Computed values

HSE06 ΔSCF on r2SCAN+rVV10 geometries predicts that a C atom (bonded to 3 H and N; C-N 1.49 Å) of intact adsorbed Hf(NEtMe)4 on clean (0001) surface of β-Si3N4 (0.67 nm⁻² coverage) (remark: not checked against measurements; the surface is metastable, as it has a lower form; partly dissociated, with a bond stretched by over 18%) has a core-level C 1s binding-energy shift (relative to C bonded to 3 H and N in gaseous Hf(NEtMe)4, a mean over 4 such atoms) of -0.38 eV.
RPBE on rescaled r2SCAN geometries gives a free-standing 1.06 nm thick (110) film of gold dialuminide (space group Fm-3m) (5-layer slab) a density of states at the Fermi level of 0.423 states/(eV atom).
ωB97M-V//r2SCAN+rVV10 gives SiMe3(NHSiMe3) adsorbed on chlorinated monoclinic HfO2(-111), with 2.3 terminal Cl and 6.9 bridging Cl per nm² (adsorbed without dissociation, 0.76/nm²) (remark: not checked against measurements) an adsorption energy (negative if bound) of -0.68 eV.
HISS gives H interstitial near the amorphous La2O3/amorphous HfO2 interface (depth of 5.2 Å in amorphous HfO2 from interface 1, 1 O neighbor(s) in charge state +1, 3 Hf neighbor(s) in charge state -1, EF = E_VBM of a-La2O3, referenced to molecular H2) (remark: one site in one model; not checked against measurements) a formation energy (charge +1) of -2.69 eV and a formation energy (charge -1) of 4.23 eV.
r2SCAN predicts that wurtzite GaN with Ca on 8.33% of the cation sites and Hf on 8.33% of the cation sites ((0001) film at 0% biaxial strain, one quasi-random Ga40Ca4Hf4N48 cell, uniform polarization reversal through the layered hexagonal structure) (remark: the same calculation in r2SCAN+rVV10 missed its lab check; real films switch at far lower fields) has an intrinsic coercive field from the path's steepest slope (forward) of 35.3 MV/cm and an intrinsic coercive field from the path's steepest slope (backward) of 34.3 MV/cm.
PBE0-D3(BJ)/SMD//B3LYP-D4 gives Ge-H scission in the SiGe cluster model Ge(SiH3)3-H by H2O, assisted by NH3, in water (reactants plus 3 explicit H2O, etchant conc. 1 M, direct non-adduct route) (remark: this method missed its lab check; ωB97M-V's barriers for Ge and SiGe are far above those from measured etch rates) a Gibbs energy barrier at 25 °C (largest rise from the reactants or any minimum reached first) of 134.0 kJ/mol and a log10 of the Eyring rate per bond in s⁻¹ (25 °C, 1 mol/L of etchant) of -10.7.
transition-state theory on RPBE with r2SCAN+rVV10's prefactor gives a lone Ir ad-atom on Pt(100) (remark: the same calculation in r2SCAN+rVV10 missed its lab check on barriers; functionals disagree on its spin) a rate per path of hopping in the easiest direction (25 °C) of 5.5e-10 s⁻¹, a rate per path of hopping in the easiest direction (100 °C) of 1.2e-05 s⁻¹, a rate per path of hopping in the easiest direction (250 °C) of 1.1 s⁻¹ and a rate per path of hopping in the easiest direction (400 °C) of 620 s⁻¹.
HISS + transition-state theory with r2SCAN prefactors predicts that O-site vacancy in amorphous quaternary In–Ga–Zn–O, In:Ga:Zn = 1:1:4 (independent structural model 4 with 156 atoms) (remark: a learned potential made the glass; not checked against measurements; corrected for the glass's own relaxation) has a log10 of the defect's diffusivity in cm²/s (charge +2, at 100 °C) of -21.7, a log10 of the defect's diffusivity in cm²/s (charge +2, at 200 °C) of -17.4, a log10 of the defect's diffusivity in cm²/s (charge +2, at 300 °C) of -14.6 and a log10 of the defect's diffusivity in cm²/s (charge +2, at 400 °C) of -12.6.
harmonic transition-state theory on RPBE//rev-vdW-DF2 predicts that dissociation of one N(CH3)2 ligand from adsorbed Al(N(CH3)2)3, giving Al(N(CH3)2)2* and N(CH3)2*, on Al-terminated RuAl(100) at an Cl precoverage of 5.0 nm⁻² (1.61 nm² surface supercell) (remark: the layer rearranges into a higher form than its reference, and a lower one may exist; any barrier to entering the layer is left out; may be too fast, as any rise to the separated fragments isn't counted) has a log10 of the reaction probability per collision from the gas (300 °C, if the layer doesn't block it) of -14.1.
PBEsol on HSE06 geometries predicts that the v(O)-W(Hf) associate in hafnium zirconate (space group Pc) (polar orthorhombic phase, Hf and Zr in alternate (001) planes, charge 0, spin 1, on the O site with 2 Hf and 2 Zr at a mean 2.19 Å, about C1 symmetry) has a net spin on all the Hf atoms of 0.04 electrons, a net spin on all the O atoms of 0.44 electrons, a net spin on all the W atoms of 1.41 electrons and a net spin on all the Zr atoms of 0.10 electrons.
r2SCAN+rVV10//rev-vdW-DF2 predicts that bond cleavage in HCOOH* to yield HCOO* and H* on Rh(111) with an acetylacetonate adlayer of 1.3 ligands nm⁻² (1.57 nm² cell, acac: acetylacetonate) (remark: the same calculation in rev-vdW-DF2 missed its lab check on clean surfaces' barriers; any barrier to entering the layer is left out; the slab's lower magnetic state isn't used) has an energy of the transition state relative to the gas-phase reactant of -0.60 eV.
PBEsol ΔSCF on r2SCAN+rVV10 geometries gives an O atom (bonded to C; O-C 1.15 Å) of intact adsorbed Mo(CO)6 on bare h-La2O3(0001) (0.83 nm⁻² coverage) (remark: its lab check passed, but had no case like this; the substrate's O line converged slowly; a bond of the surface opens; a little less sure, as it converged slowly) a core-level O 1s binding-energy shift (relative to the substrate's own line) of 3.91 eV.
HSE06 predicts that the Zr(Al)-Ge(Al) associate in wurtzite aluminium nitride (charge -1, spin 1/2, about Cs symmetry, nucleus: Al with 4 N at 1.88 to 1.90 Å, 5.3 Å from the atom with the most spin, mean of 2 alike) has a quadrupole coupling eQVzz/h of ²⁷Al of 1.58 MHz, a field-gradient asymmetry η of 0.48, a net spin on the atom (in its Voronoi cell) of 0.003 electrons, a net s spin on the atom (in its PAW sphere) of 0.001 electrons and a net p spin on the atom (in its PAW sphere) of 0.001 electrons.
r2SCAN+rVV10 predicts that a substrate-free HfO2 film 6 cation layers thick, cut parallel to the (101) plane of the tetragonal P42/nmc crystal (1×2 periodicity, unpassivated, Si substituted for Hf at 1 per 89 Å² cell in cation layer 2 from the surface, orientation indexed to a = 3.6 Å, b = 3.6 Å, c = 5.2 Å) (remark: not checked against measurements) has a mean change on doping in the bond vectors of cation layer 1 (counted from the face near the dopants) of 0.34 Å, a mean change on doping in the bond vectors of cation layer 2 (counted from the face near the dopants) of 0.25 Å, a mean change on doping in the bond vectors of cation layer 3 (counted from the face near the dopants) of 0.14 Å, a mean change on doping in the bond vectors of cation layer 4 (counted from the face near the dopants) of 0.06 Å, a mean change on doping in the bond vectors of cation layer 5 (counted from the face near the dopants) of 0.03 Å and a mean change on doping in the bond vectors of cation layer 6 (counted from the face near the dopants) of 0.03 Å.
PBEsol predicts that the band of the bend of SiH bonded to three Si (4 modes per cell) at the reacting site after the step PH3(g) → PH2* + H* (at two bonded surface atoms (bare Ge and bare Ge)) on otherwise H-saturated Si(110) surface (1.3 nm² supercell) (remark: the product may have lower forms) has a harmonic wavenumber (intensity-weighted mean) of 589 cm-1.
PBEsol gives diffusion of interstitial sulfur in sinoite (disilicon dinitride oxide) (path: the lowest for long-range travel along one line, charge 0) (remark: a rival form or path lies close; not checked against measurements) a migration volume (positive if pressure raises the barrier) of 11.4 Å³, a slope of the migration barrier with tensile biaxial strain in the (001) plane of -221 meV/% and a slope of the migration barrier with tensile strain under uniaxial stress along [100] of -169 meV/%.
optB86b-vdW on r2SCAN geometries gives vacancy-mediated zinc diffusion in cobalt disilicide (space group Fm-3m) (Si-site species + V_Si pair, chemical-potential range cut off by elemental precipitation or spontaneous vacancies, stability against other compounds not imposed) (remark: the same calculation in r2SCAN missed its lab check; a structure wasn't relaxed in its final electronic state; an upper bound; diffusion in real samples may be far faster) an activation energy of diffusion with equilibrium vacancies (Co-rich) of 2.80 eV and an activation energy of diffusion with equilibrium vacancies (Si-rich) of 3.47 eV.
ωB97M-V/SMD//B3LYP-D4 gives Ge–Si bond oxidation in Ge(SiH3)2(OH)-SiH3 (SiGe cluster model) by aqueous H2O2 (3 additional explicit waters, etchant concentration 1 mol L⁻¹, via a stepwise oxidation mechanism, not the lowest route located) (remark: this method missed its lab check; rough, as a constrained structure stands in for a saddle; ωB97M-V's barriers for Ge and SiGe are far above those from measured etch rates) a Gibbs energy barrier at 25 °C (largest rise from the reactants or any minimum reached first) of 85.6 kJ/mol.
HSE06 gives Au on Ti's site in rutile TiO2 (space group P42/mnm) (net spin 0 μB at charge -1 and 1 μB at charge -2) (remark: depends on the cell's size; a lower state was found) a mass-weighted displacement ΔQ between the charge states (-1/-2) of 1.81 amu^½ Å and a largest displacement of an atom between the charge states (-1/-2) of 0.15 Å.
PBEsol ΔSCF on r2SCAN+rVV10 geometries predicts that a surface Zn atom (bonded to 3 O, and to O of the adsorbate; 1.2 Å below the adsorbate-free surface's top heavy atom) beside the adsorbed product of the step O-Sn(OMe)3* + H2O → O-Sn(OH)(OMe)2* + MeOH (earlier: Sn(OMe)4 monomer binds at O-H and loses OMe as MeOH) on (0001) face of wurtzite-structure ZnO after hydroxylation, carrying 5.6 OH bridges per nm² (0.92 nm⁻² coverage) (remark: its lab check passed, but had no case like this; the slab has an unscreened polarization field; the slab's own field lowers the top's lines by roughly 0.2 eV against the substrate's; its calibration, in a metal, may not carry over; the product may have lower forms) has a core-level Zn 2p3/2 binding energy (from the vacuum level of the adsorbate-free surface, calibrated to one measured line) of 1024.31 eV.
B3LYP-D4/C-PCM gives the second transition state in the aqueous oxidation of the Si-Ge bond of Si(OH)3-Ge(SiH3)3 (a cluster model of SiGe) by HO2⁻ (3 further explicit waters, etchant at 1 mol/L, multistep oxidation; at this point: Si-Ge breaks) a Si-Ge distance (bond to the leaving group) of 3.015 Å and a magnitude of the imaginary frequency of 67 cm-1.
r2SCAN ΔSCF on HSE06 geometries predicts that a Si atom (bonded to 3 O at 1.60 to 1.61 Å and 1 F at 1.60 Å; bonded to the added F; 2.6 Å into the amorphous SiO2 from the interface at the Si face (0001) of 4H-SiC) at an O vacancy with added F (charge 0; spin moment 1 μB; 1.0 Å into the amorphous SiO2 from the interface at the Si face (0001) of 4H-SiC) in a stack of SiO2/4H-SiC structure with polar interfaces (remark: atoms' shifts narrowly missed their lab check; one small model of the interface; the mean of any spin-split line; the frozen core made Si's shifts 12% too large in test molecules; includes this model's interface dipole) has a core-level Si 2p binding-energy shift (relative to the mean line inside the 4H-SiC without the defect) of 3.14 eV.
RPBE at r2SCAN's lattice predicts that the B(Ga)-As(Ga) associate in cubic gallium monoarsenide (Cs geometry, charge q = +1) has a mean distance from B to 4 As neighbours (for the defect's B, 64-site cell, one k-point) of 2.145 Å.
PBEsol ΔSCF on r2SCAN+rVV10 geometries gives an O atom (in C5H13AlO; bonded to C and Al, and to Si of the surface) of reacted AlMe2(OiPr) (turned into C5H14AlO2 (with OH from the slab, on Si)) on dimer-reconstructed Si0.5Ge0.5(100) bearing OH on Si and H on Ge in all dimers, in an alternating left-right pattern along the row (0.82 nm⁻² coverage) (remark: not checked against measurements; one random arrangement of the alloy; other products may be lower) a core-level O 1s binding-energy shift (relative to O bonded to C and Al in gaseous AlMe2(OiPr)) of 0.07 eV.
optB88-vdW//rev-vdW-DF2 gives the reaction Ir(hfac)(CO)2* → Ir(hfac)(CO)* + CO* on Ir(111) precovered with 5.6 NH per nm² (1.61 nm² cell, hfac: hexafluoroacetylacetonate) (remark: the same calculation in rev-vdW-DF2 missed its lab check on clean surfaces' barriers; the layer has a lower arrangement that the search missed; the barrier may be too high, as the path starts above the reactants' lowest state; counts from the reactant's rearranged layer; the top may be too high, as its layer is in a higher form than the reactant's; the search may have missed a lower arrangement of the layer) an energy of the transition state relative to the gas-phase reactant of -2.04 eV and an energy of the transition state less that on the clean surface, both relative to the gas of 0.51 eV.
B3LYP-D4/C-PCM predicts that the third transition state in the aqueous cleavage of the Si-N bond of Si(NHSiH3)3-NH2 (a cluster model of silicon nitride) by HO2⁻ (keeping its O-O bond) (3 further explicit waters, etchant at 1 mol/L, associative path; at this point: Si-N breaks) has a Si-N distance (bond to the leaving group) of 2.538 Å and a magnitude of the imaginary frequency of 104 cm-1.
TASK predicts that near-interface Ga_Hf in an a-HfO2/a-In3GaZn2O8 stack (0.7 Å from interface 2 in a-HfO2, coordinated by 8 O) (remark: one site in one model; the glass itself may hold the carrier; the same calculation in HSE06 missed its lab check) has a transition level above valence band of amorphous In3GaZn2O8 (0/-1) of 0.09 eV.
rev-vdW-DF2 gives the reaction NiCp(NO)* → Ni(Cp)* + NO* on Al/Ni-terminated NiAl(110) precovered with 12.8 Al per nm² (0.94 nm² surface supercell) (remark: this method missed its lab check on clean surfaces' barriers; the surface itself rearranges) an activation barrier from the adsorbed reactant of 0.75 eV and an energy of the transition state relative to the gas-phase reactant of -2.55 eV.
r2SCAN+rVV10 gives a loss peak (mostly the O-H stretch of weakly hydrogen-bonded OH bonded to Ga and W) in the infrared difference spectrum (after less before, reacting groups only, field normal to the surface, 20 cm-1 line width) of the step O-H* + O-WF5* → (O)2WF4* + HF (earlier: WF6 binds at O-H and loses F as HF) on amorphous InGaZnO4 with 6.9 OH/nm² (1.2 nm² supercell) (remark: such values missed their lab check in r2SCAN+rVV10; one small patch, and a learned potential made the glass; the product may have lower forms) a harmonic wavenumber of 3648 cm-1.
TASK on r2SCAN geometries gives AlP (space group F-43m) doped with 3.8×10²⁰ cm⁻³ S occupying 1.56% of the P sublattice (periodic charge-neutral doping, pristine r2SCAN lattice constants, SOC not included) (remark: the same calculation in HSE06 missed its lab check) an optical effective mass (undoped host with as many electrons in rigid bands) of 0.374 m_e and a unscreened plasma energy (undoped host with as many electrons in rigid bands) of 1.18 eV.
rev-vdW-DF2 gives the band of the Si-O stretch of OH bonded to Si (2 modes per cell) at the reacting site before the step O-Ru(EtCp)* + N2H4 → O-Ru(NHNH2)* + EtCpH (earlier: Ru(EtCp)(dmpd) binds at O-H and loses dmpd as Hdmpd; dmpd = 2,4-dimethylpentadienyl) on α-cristobalite SiO2(101) with a single-silanol density of 4.9 nm⁻² (1.6 nm² supercell) (remark: such values missed their lab check in r2SCAN+rVV10) a harmonic wavenumber (intensity-weighted mean) of 887 cm-1.
RPBE predicts that an isolated Al adatom at an Ag-alloyed A-type step edge on Al(111) (Ag in alternate edge sites) (remark: the same calculation in r2SCAN+rVV10 missed its lab check on barriers; the adatom is metastable, as it's lower once it enters or rearranges the surface; the added element's arrangement is assumed) has a hopping barrier on the upper terrace of 0.030 eV, a hopping barrier along the step's foot of 0.366 eV, a barrier for descending the step by a hop, from its upper edge of 0.383 eV, a Ehrlich-Schwoebel barrier by a hop (descent saddle less terrace saddle) of 0.343 eV, a barrier for descending the step by exchange, from its upper edge of 0.029 eV and a Ehrlich-Schwoebel barrier by exchange (descent saddle less terrace saddle) of -0.011 eV.